Q: What does r2SCAN give for Sc3Se2S (space group Immm, orthorhombic)?
A: The volume is 20 Å³/atom.

Q: What does TASK give for TiSn4O10 (space group P-1, triclinic)?
A: The computed excess of the least direct gap over the band gap in TASK is 0.21 eV.

Task: estimate the r2SCAN result for a neutral vacancy on the oxygen sublattice in ordered Cd0.75Zn0.25O (space group Pmn2_1, orthorhombic) (at the O-rich extreme).
Answer: formation energy 2.7 eV

Task: estimate the r2SCAN+rVV10, from the elastic constants result for Ga2BiSb (space group I-42d, tetragonal).
Answer: longitudinal sound speed of a polycrystal 3.71 km/s, shear sound speed of a polycrystal 2.14 km/s and Debye temperature from the elastic constants 226 K

Q: What does r2SCAN give for Sc2TiPt3 (space group Immm, orthorhombic)?
A: The surface energy of the lowest termination of the easiest face is 1.29 J/m² and the work function of the lowest termination of the easiest face is 3.64 eV.

Q: What does r2SCAN give for Y2Rh3Sn5 (space group Cmc2_1, orthorhombic)?
A: The bulk modulus is 110 GPa.

Task: estimate the r2SCAN+rVV10 result for BiInO3 (space group Pna21).
Answer: computed band gap 3.4 eV

Task: estimate the r2SCAN result for SrAu5In (space group I-4m2).
Answer: shear modulus 21 GPa and Young's modulus 58 GPa